[transition-state theory on optB88-vdW//r2SCAN+rVV10] OH-terminated amorphous SiO2 (4.1 OH nm⁻²), reaction O-H* + SiMe2(nBu)(NMe2) → O-SiMe2(nBu)* + HNMe2 (SiMe2(nBu)(NMe2) = butyl(dimethylamino)dimethylsilane), 10 Pa gas pressure, 1.45 nm² cell (remark: r2SCAN+rVV10 missed its lab check on sticking probabilities; one patch of a glass that a learned potential made; the slab has a lower form; with estimated vibrations): Arrhenius activation energy referenced to the adsorbed state at 250 °C = 0.71 eV, log10 of the rate constant from the adsorbed state in s⁻¹ at 250 °C = 5.0, log10 of the reverse rate constant in s⁻¹ at 250 °C = 7.2, log10 of the reaction probability at 250 °C = -1.1
[transition-state theory on rev-vdW-DF2//r2SCAN+rVV10] β-Si3N4(0001) with 6.0 OH and 6.0 NH per nm², reaction O-H* + MoF6 → O-MoF5* + HF, 1.50 nm² cell, gas at 10 Pa (remark: this method missed its lab check on sticking probabilities; includes a surface proton's move; the slab has a lower form): Arrhenius activation energy referenced to the adsorbed state at 250 °C = 0.91 eV, log10 of the rate constant from the adsorbed state in s⁻¹ at 250 °C = 4.3
[transition-state theory on optB88-vdW//r2SCAN+rVV10] clean ruthenium (0001) surface, reaction Hf(NMe2)4 → C8H23HfN4* + H* (by C-H scission; Hf(NMe2)4 = tetrakis(dimethylamido)hafnium) at a full inhibitor layer of 1,3-dimethylimidazol-2-ylidene (bound by IMe → C5H7N2* + ½ H2; 3.8 per nm²), 10 Pa gas pressure, 1.57 nm² cell (remark: not checked against measurements; a higher saddle may lie on the way; with estimated vibrations): Arrhenius activation energy referenced to the adsorbed state at 250 °C = 2.85 eV, log10 of the rate constant from the adsorbed state in s⁻¹ at 250 °C = -18.9, log10 of the reaction probability at 250 °C = -30.7
[transition-state theory on rev-vdW-DF2//r2SCAN+rVV10] OH-terminated amorphous Al2O3 (7.2 OH nm⁻²), reaction O-H* + MoO2Cl2 → O-MoO2Cl* + HCl at a full inhibitor layer of 1,2,4-triazole (bound by triazole + OH* → C2H2N3* + H2O; 2.7 per nm²), 10 Pa gas pressure, 1.11 nm² cell (remark: not checked against measurements; from a constrained structure, not a true saddle; one patch of a glass that a learned potential made; the slab has a lower form; with estimated vibrations): Arrhenius activation energy referenced to the adsorbed state at 400 °C = 0.98 eV, log10 of the rate constant from the adsorbed state in s⁻¹ at 400 °C = 5.9, log10 of the reverse rate constant in s⁻¹ at 400 °C = 11.1, log10 of the reaction probability at 400 °C = -3.9
[transition-state theory on rev-vdW-DF2//r2SCAN+rVV10] OH-terminated amorphous HfO2 (6.7 OH nm⁻²), reaction O-H* + HfCp(NMe2)3 → O-Hf(C5H5)(NMe2)2* + HNMe2 (HfCp(NMe2)3 = (cyclopentadienyl)tris(dimethylamido)hafnium) at a full inhibitor layer of trimethoxy(propyl)silane (bound by Si(nPr)(OMe)3 + H* → SiC5H13O2* + CH4O; 2.5 per nm²), less one molecule per cell,, 10 Pa gas pressure, 1.19 nm² cell (remark: not checked against measurements; one patch of a glass that a learned potential made; with estimated vibrations): Arrhenius activation energy referenced to the adsorbed state at 250 °C = 1.60 eV, log10 of the rate constant from the adsorbed state in s⁻¹ at 250 °C = -5.5, log10 of the reverse rate constant in s⁻¹ at 250 °C = 9.6, log10 of the reaction probability at 250 °C = -16.7
[transition-state theory on optB88-vdW//r2SCAN+rVV10] clean copper (111) surface, reaction HfCp(NMe2)3 → C11H22HfN3* + H* (by C-H scission; HfCp(NMe2)3 = (cyclopentadienyl)tris(dimethylamido)hafnium) at a full inhibitor layer of butyl(dimethylamino)dimethylsilane (bound by SiMe2(nBu)(NMe2) → SiC8H20N* + ½ H2; 1.3 per nm²), 10 Pa gas pressure, 1.48 nm² cell (remark: not checked against measurements; with estimated vibrations): Arrhenius activation energy referenced to the adsorbed state at 250 °C = 1.18 eV, log10 of the rate constant from the adsorbed state in s⁻¹ at 250 °C = 1.4, log10 of the reaction probability at 250 °C = -7.9
[transition-state theory on rev-vdW-DF2//r2SCAN+rVV10] bare TiN(100) slab, reaction WF6 → WF5* + F* at a full inhibitor layer of bis(dimethylamino)dimethylsilane (bound by SiMe2(NMe2)2 → SiC4H12N* + C2H6N*; 1.1 per nm²), less one molecule per cell,, 10 Pa gas pressure, 1.78 nm² cell (remark: not checked against measurements; its electronic state is in doubt; with estimated vibrations): Arrhenius activation energy referenced to the adsorbed state at 400 °C = 0.65 eV, log10 of the rate constant from the adsorbed state in s⁻¹ at 400 °C = 8.4, log10 of the reverse rate constant in s⁻¹ at 400 °C = 0.8, log10 of the reaction probability at 400 °C = 0.0
[transition-state theory on optB88-vdW//r2SCAN+rVV10] clean tungsten (110) surface, reaction BuCCH → C6H9* + H* (by C-H scission; BuCCH = 1-hexyne), 10 Pa gas pressure, 1.13 nm² cell (remark: r2SCAN+rVV10 missed its lab check on sticking probabilities): Arrhenius activation energy referenced to the adsorbed state at 250 °C = 1.04 eV, log10 of the rate constant from the adsorbed state in s⁻¹ at 250 °C = 3.6, log10 of the reverse rate constant in s⁻¹ at 250 °C = 3.0, log10 of the reaction probability at 250 °C = 0.0
[transition-state theory on optB88-vdW//r2SCAN+rVV10] bare C54-TiSi2(001), reaction SiMe2(NMe2)2 → SiMe2(NMe2)* + NMe2* (with further changes of bonds; SiMe2(NMe2)2 = bis(dimethylamino)dimethylsilane), 1.57 nm² cell, gas at 10 Pa (remark: r2SCAN+rVV10 missed its lab check on sticking probabilities; a lower path may exist; other bonds change too; the slab has a lower form): Arrhenius activation energy referenced to the adsorbed state at 250 °C = 0.42 eV, log10 of the rate constant from the adsorbed state in s⁻¹ at 250 °C = 7.1, log10 of the reverse rate constant in s⁻¹ at 250 °C = 1.1, log10 of the site-normalised forward rate (s⁻¹) at 250 °C, reverse step neglected = 3.5